Computed values

At the r2SCAN meta-GGA level, an isolated Ir solute atom in monoclinic Hf5ZrN5 (C2/m, monoclinic) shows an iridium heat of solution of 2.57 eV, an enthalpy of solution of Ir at saturation of 4.55 eV and a ΔV per Ir atom of 4.8 Å3. At the r2SCAN meta-GGA level, an isolated Ir solute atom in rhombohedral Ti4MoC5 (R-3m, rhombohedral) shows an iridium heat of solution of 1.76 eV, an enthalpy of solution of Ir at saturation of 2.15 eV and a ΔV per Ir atom of -0.8 Å3. According to r2SCAN meta-GGA, an isolated Ir solute atom in cubic Co25Ru4 (I-43m, cubic) has an iridium heat of solution of -0.31 eV, an enthalpy of solution of Ir at saturation of -0.08 eV and a ΔV per Ir atom of 0.1 Å3. At the r2SCAN meta-GGA level, an isolated Ir solute atom in rhombohedral Ti4CN3 (R-3m, rhombohedral) shows an iridium heat of solution of 3.11 eV, an enthalpy of solution of Ir at saturation of 3.45 eV and a ΔV per Ir atom of 1.1 Å3. According to r2SCAN meta-GGA, a dilute Ir solute in fluorite-type CoSi2 (Fm-3m) has an iridium heat of solution of -1.41 eV, an enthalpy of solution of Ir at saturation of 0.37 eV and a ΔV per Ir atom of 8.1 Å3. At the r2SCAN meta-GGA level, an isolated Ir solute atom in C40 TaSi2 shows an iridium heat of solution of -0.02 eV, an enthalpy of solution of Ir at saturation of 1.75 eV and a ΔV per Ir atom of -4.2 Å3. At the r2SCAN meta-GGA level, an isolated Ir solute atom in hexagonal V2N shows an iridium heat of solution of 2.21 eV, an enthalpy of solution of Ir at saturation of 2.85 eV and a ΔV per Ir atom of 2.7 Å3. At the r2SCAN meta-GGA level, a dilute Ir solute in Ti8N5 (P-4m2) shows an iridium heat of solution of 1.45 eV, an enthalpy of solution of Ir at saturation of 3.26 eV and a ΔV per Ir atom of -1.9 Å3.